Calculated properties

crystal; symmetry; method; result
YZr2; Cmcm; DFT-r2SCAN; "interband ε2 (0.5 eV) 67; interband ε2 (0.75 eV) 62; interband ε2 (1 eV) 40; interband ε2 (1.25 eV) 33; interband ε2 (1.5 eV) 35; interband ε2 (2 eV) 24"
Mg-Cu-Bi compound MgCu₄Bi; F4̄3m, No. 216; DFT-r2SCAN; "interband ε2 (3 eV) 16; interband ε2 (5 eV) 6.5"
Mg-Cu-In compound Mg₃Cu₈In; P3m1, No. 156; DFT-r2SCAN; "interband ε2 (3 eV) 8.3; interband ε2 (5 eV) 4.6"
lanthanum nickel gold arsenide (La₂Ni₃AuAs₄); P4̄m2, No. 115; DFT-r2SCAN; "interband ε2 (0.5 eV) 51; interband ε2 (0.75 eV) 42; interband ε2 (1 eV) 27; interband ε2 (1.25 eV) 18; interband ε2 (1.5 eV) 18; interband ε2 (2 eV) 16"
Ba₂Pd₆SiP; R3̄m, No. 166; DFT-r2SCAN; "interband ε2 (0.5 eV) 24; interband ε2 (0.75 eV) 36; interband ε2 (1 eV) 27; interband ε2 (1.25 eV) 11; interband ε2 (1.5 eV) 14; interband ε2 (2 eV) 16"
Zn-Al compound Zn₃Al₂; R3̄m, No. 166; DFT-r2SCAN; "interband ε2 (0.5 eV) 104; interband ε2 (0.75 eV) 120; interband ε2 (1 eV) 74; interband ε2 (1.25 eV) 44; interband ε2 (1.5 eV) 28; interband ε2 (2 eV) 24"
Cu3Au-type VIr₃; -; DFT-r2SCAN; "interband ε2 (0.5 eV) 51; interband ε2 (0.75 eV) 53; interband ε2 (1 eV) 65; interband ε2 (1.25 eV) 67; interband ε2 (1.5 eV) 62; interband ε2 (2 eV) 43"
Ni-Pt compound Ni₄Pt₃; I4/mmm, No. 139; DFT-r2SCAN; "interband ε2 (0.5 eV) 113; interband ε2 (0.75 eV) 58; interband ε2 (1 eV) 43; interband ε2 (1.25 eV) 35; interband ε2 (1.5 eV) 30; interband ε2 (2 eV) 18"